{"compound": "gas-phase dissociative ionization e⁻ + GeMe3(dmp) → GeMe2(dmp)⁺ + CH3 + 2 e⁻", "system": "dmp: 3-dimethylaminopropyl", "method": "ωB97M-V//ωB97X-D3(BJ)", "remark": "not checked against measurements", "reaction threshold energy from thermochemistry at 0 K [eV]": 7.44}
{"compound": "gas-phase dissociative ionization e⁻ + Si(NEtMe)(OMe)2 → Si(OMe)2 + NEtMe⁺ (rearranged) + 2 e⁻", "method": "CCSD(T)//ωB97X-D3(BJ)", "remark": "not checked against measurements", "reaction threshold energy from thermochemistry at 0 K [eV]": 7.16}